Computed values

Crystal; System; Theory; Remark; Log10 of the uptake rate on TiC(100) over that on SiO2 (150 °C); Log10 of the uptake rate on TiC(100) over that on SiO2 (250 °C)
bare TiC(100) versus amorphous SiO2 with 4.1 OH per nm²; "initial uptake of HfCl4 after the inhibitor (dimethylamino)trimethylsilane (100 Pa; a full layer wherever it stays), precursor at 10 Pa"; transition-state theory on optB88-vdW//r2SCAN+rVV10 (no better than guessing on published processes); "r2SCAN+rVV10 missed its lab check on sticking probabilities; first steps on ideal surfaces, not a film's selectivity; one patch of a glass that a learned potential made; the slab has a lower form; this approach missed its lab check on selectivity; uptake on SiO2 may be too high; uptake on TiC(100) may be too high"; 12.7; 11.2